{"compound": "P2S7", "space_group": "P21/c", "method": "r²SCAN and r²SCAN+rVV10", "highest polar longitudinal frequency [cm-1]": 706}
{"compound": "Cd3BeSe4", "space_group": "P-43m", "method": "r²SCAN and r²SCAN+rVV10", "highest polar longitudinal frequency [cm-1]": 446}
{"compound": "CaLa2RuO6", "space_group": "P21/c", "method": "r²SCAN and HSE06", "highest polar longitudinal frequency [cm-1]": 675}
{"compound": "AgBS2", "space_group": "I-42d", "method": "DFT-r2SCAN", "highest polar longitudinal frequency [cm-1]": 681}